Simulation summary

crystal, space group, case, functional, result
Ca7AgGe7(PF6)F42, R3, -, HSE, calculated Eg^SOC 4.98 eV
Ag2MgGeS4, I-42m, face: (0 0 1), r²SCAN, minimum surface energy among terminations of the (001) plane 0.37 J m-2
Ca8Hf3GeO16, P21/m, -, HSEsol, calculated Eg 5.27 eV
FeRuIrGe, P4/nmm, -, r²SCAN, net magnetic moment μ 1.11 μB per atom